Simulation summary

According to LAK ΔSCF on r²SCAN geometries, a metal with a share of the trapped electrons at interstitial H (charge -1; with two electrons trapped on metals) in amorphous InGaZnO4 (remark: not checked against measurements; a learned potential made the glass; some sites may ionize in a larger cell; some sites aren't minima in HSE06; most sites include a lasting rearrangement of the glass; most sites are probably less stable than at charge +1) has a 1-standard-deviation spread of the In 3d XPS chemical shift over the 67 sites at which that atom is indium of 0.28 eV and a 1-standard-deviation spread of the Zn 2p XPS chemical shift over the 23 sites at which that atom is zinc of 0.35 eV.